Simulation summary

| Crystal | Symmetry | Functional | Energy above competing phases [meV/atom] |
|---|---|---|---|
| rhombohedral Zn$_{3}$Li$_{2}$NaP$_{3}$ | R3m, No. 160 | r2SCAN meta-GGA | 64 |
| rhombohedral SiNH$_{7}$ | R3m, No. 160 | r2SCAN+D4 | 120 |